Simulation summary

When monoclinic GaIn$_{3}$Fe$_{3}$MnO$_{12}$ (C2/c, #15) is calculated with r2SCAN+U, the formation energy is -1.84 eV per atom.
When the (13-1) surface of Ge2TcO6 (Pnnm) is calculated with r²SCAN, the surface energy is 1.49 J/m².
When the trigonal HfNiNd$_{2}$As$_{2}$F$_{4}$(10-12) surface (P3m1, #156) (no spin) is calculated with r²SCAN (remark: may be polar), the surface energy is 1.39 J/m².
We ran r2SCAN+DMFT at 600 K with J = 0.9 eV and a fixed double counting, paramagnetic on 1T-VSe2 (P-3m1) (j: 0.9, double counting: fixed, bands: r2scan, kelvin: 600) and found that its paramagnet's gap by DMFT is 0.0 eV, its paramagnet's largest lasting local moment along one axis by DMFT is 0.86 μB and its largest instantaneous local moment along one axis by DMFT is 2.06 μB.